{"compound": "GaAlAsP", "space_group": "#160", "system": "neutral V_Al, Al-rich", "method": "r2SCAN meta-GGA", "defect formation energy [eV]": 4.62}
{"compound": "ScNiAl2", "space_group": "#63", "system": "neutral V_Sc, Sc-rich", "method": "r2SCAN meta-GGA", "defect formation energy [eV]": 3.49}
{"compound": "Gd3Y5O12", "space_group": "#1", "system": "neutral V_Gd, lattice site 1a (0.03 0.75 0.22), μ_Gd at the Gd-rich limit", "method": "r2SCAN meta-GGA", "defect formation energy [eV]": 13.32}
{"compound": "Tb6Er2YSc3", "space_group": "#12", "system": "neutral V_Sc, Sc-rich environment, lattice site 4h, frac. coords 0 0.17 0.5", "method": "r2SCAN meta-GGA", "remark": "Another defect let the crystal relax to a form that is 16 meV per atom lower, so the crystal is unstable at 0 K, and these numbers are for the undistorted form", "defect formation energy [eV]": 1.59}
{"compound": "Fe7Al12", "space_group": "#2", "system": "neutral V_Fe, 2i site at (0.25, 0.52, 0.59), Fe-rich conditions", "method": "r2SCAN meta-GGA", "defect formation energy [eV]": 1.15}
{"compound": "VNiSi", "space_group": "Pnma", "system": "neutral Si vacancy, Si-rich", "method": "r2SCAN meta-GGA", "defect formation energy [eV]": 3.54}
{"compound": "ThMoB4", "space_group": "Cmmm", "system": "neutral Th vacancy, Th-rich", "method": "r2SCAN meta-GGA", "defect formation energy [eV]": 4.85}
{"compound": "TiRhAs", "space_group": "Pnma", "system": "neutral Rh vacancy, Rh-rich", "method": "r2SCAN meta-GGA", "defect formation energy [eV]": 1.19}
{"compound": "La3B2N5", "space_group": "#14", "system": "neutral V_La, 4e (0.01, 0.11, 0.12), La-rich environment", "method": "r2SCAN meta-GGA", "defect formation energy [eV]": 7.64}
{"compound": "Cu3InO6", "space_group": "Cmmm", "system": "neutral Cu vacancy, site 2a at 0 0 0, Cu-rich", "method": "r2SCAN meta-GGA", "defect formation energy [eV]": 3.53}
{"compound": "Ag2VO2(AsO4)", "space_group": "#2", "system": "neutral v_Ag, 2i site at (0.11, 0.39, 0.21), Ag-rich conditions", "method": "r2SCAN meta-GGA", "defect formation energy [eV]": 1.13}
{"compound": "Sc3AgAu2", "space_group": "#123", "system": "neutral V_Au, Au-rich", "method": "r2SCAN meta-GGA", "defect formation energy [eV]": 2.14}
{"compound": "damiaoite (PtIn2)", "system": "neutral V_Pt, Pt-rich", "method": "r2SCAN meta-GGA", "defect formation energy [eV]": 2.13}
{"compound": "BiCuO3", "space_group": "#62", "system": "neutral V_Cu, Cu-rich", "method": "r2SCAN meta-GGA", "defect formation energy [eV]": 3.69}
{"compound": "Ag3SnP7", "space_group": "#11", "system": "neutral V_P, Wyck. 4f, frac. coords [0.28, 0.09, 0.2], P-rich regime", "method": "r2SCAN meta-GGA", "defect formation energy [eV]": 1.72}
{"compound": "alpha-Si3N4", "system": "neutral V_Si, Wyckoff position 6c at (0.08, 0.51, 0), Si-rich limit", "method": "r2SCAN meta-GGA", "defect formation energy [eV]": 10.75}
{"compound": "Ca2PdGe3", "space_group": "#191", "system": "neutral V_Ge, Ge-rich", "method": "r2SCAN meta-GGA", "defect formation energy [eV]": 1.91}
{"compound": "CoTi2S4", "space_group": "#12", "system": "neutral V_Co, Co-rich", "method": "r2SCAN meta-GGA", "defect formation energy [eV]": 0.18}
{"compound": "C14 MgZn2", "system": "neutral V_Mg, Mg-rich", "method": "r2SCAN meta-GGA", "defect formation energy [eV]": 1.05}
{"compound": "BiSb3Te6", "space_group": "#160", "system": "neutral V_Te, lattice site 3a (0 0 0.41), μ_Te at the Te-rich limit", "method": "r2SCAN+rVV10", "defect formation energy [eV]": 1.60}
{"compound": "GdAlO3 perovskite", "space_group": "Pnma", "system": "neutral Gd vacancy, Gd-rich", "method": "r2SCAN meta-GGA", "defect formation energy [eV]": 13.55}
{"compound": "α-MnMoO4-type CrVO4", "system": "neutral v_Cr, 4g site at (0, 0.18, 0), under Cr-rich conditions", "method": "r2SCAN+U", "defect formation energy [eV]": 8.37}
{"compound": "La2Bi", "space_group": "#139", "system": "neutral V_Bi, Bi-rich", "method": "r2SCAN+rVV10", "defect formation energy [eV]": 4.32}
{"compound": "Sc2(SO4)3", "space_group": "#167", "system": "neutral V_S, S-rich", "method": "r2SCAN meta-GGA", "defect formation energy [eV]": 9.94}
{"compound": "Sc2In", "space_group": "#194", "system": "neutral V_In, In-rich", "method": "r2SCAN meta-GGA", "defect formation energy [eV]": 2.64}
{"compound": "CaYPd4Al2", "space_group": "#187", "system": "neutral V_Ca, Ca-rich", "method": "r2SCAN meta-GGA", "defect formation energy [eV]": 3.28}
{"compound": "monoclinic Gd2MoO6", "system": "neutral V_Mo, Mo-rich", "method": "r2SCAN meta-GGA", "defect formation energy [eV]": 12.81}
{"compound": "tetragonal ZnF2", "system": "neutral V_Zn, Zn-rich", "method": "r2SCAN meta-GGA", "defect formation energy [eV]": 8.72}
{"compound": "stannite Ag2ZnSnS4", "system": "neutral V_Zn, Zn-rich", "method": "r2SCAN meta-GGA", "defect formation energy [eV]": 3.24}
{"compound": "La3Mn2Sb3O14", "space_group": "#166", "system": "neutral V_La, La-rich", "method": "r2SCAN+U", "defect formation energy [eV]": 9.71}
{"compound": "Rh2VSn", "space_group": "I4/mmm", "system": "neutral V vacancy, V-rich", "method": "r2SCAN meta-GGA", "defect formation energy [eV]": 1.41}
{"compound": "Ba3CaRu2O9", "space_group": "#164", "system": "neutral V_O, 6i site at (0.18, 0.82, 0.69), O-rich conditions", "method": "r2SCAN meta-GGA", "defect formation energy [eV]": 3.80}